| Formula | Space group | Case | Functional | Remark | Result |
|---|---|---|---|---|---|
| NBT | P4mm | (001)-plane biaxial strain: +1.5%, cell clamped out of plane | DFT (r2SCAN) | doubtful | orientationally averaged effective hole mass (harmonic average) 0.562 m0 |
| ordered In<sub>0.75</sub>Ga<sub>0.25</sub>Se | P3m1 | uniaxial strain ∥ [11-20]: -2% | DFT (LDA) | - | orientationally averaged effective hole mass (harmonic average) 0.102 m0 |
| GeSi2O6 | C222 | - | DFT (PBE) | doubtful | orientationally averaged effective hole mass (harmonic average) 2.854 m0 |
| ordered Ba<sub>0.5</sub>Sr<sub>0.5</sub>ZrO<sub>3</sub> | Imm2 | at p = 4 GPa | DFT (r2SCAN) | doubtful | orientationally averaged effective hole mass (harmonic average) 2.426 m0 |
| MgGa2N2 | R-3m | - | DFT (PBE) | - | orientationally averaged effective hole mass (harmonic average) 0.285 m0 |
| Al<sub>3</sub>PAs<sub>2</sub> | Imm2 | - | revPBE | - | orientationally averaged effective hole mass (harmonic average) 0.268 m0; G<sub>VRH</sub> 41.74 GPa; Young's modulus E in the Hill approximation 104.3 GPa |
| SnPbSc<sub>2</sub>O<sub>6</sub> | R3 | - | DFT (PBE) | - | orientationally averaged effective hole mass (harmonic average) 2.915 m0 |
| YSc2InN4 | R3m | - | DFT (PBE) | - | orientationally averaged effective hole mass (harmonic average) 0.420 m0 |
| Al<sub>6</sub>ZnSiN<sub>8</sub> | Pm | - | PBE+D3 | - | orientationally averaged effective hole mass (harmonic average) 1.248 m0 |
| Li2TaNbO6 | R-3 | +2% biaxial strain in the (0001) plane, other dimensions held | DFT (PBE) | - | orientationally averaged effective hole mass (harmonic average) 1.918 m0 |
| Sr2HfTiO6 | Amm2 | -2% biaxial strain in the (001) plane | DFT (PBEsol) | doubtful | orientationally averaged effective hole mass (harmonic average) 1.408 m0 |
| AlB<sub>3</sub>N<sub>4</sub> | Imm2 | at p = 6 GPa | PBE+D3 | doubtful | orientationally averaged effective hole mass (harmonic average) 1.137 m0 |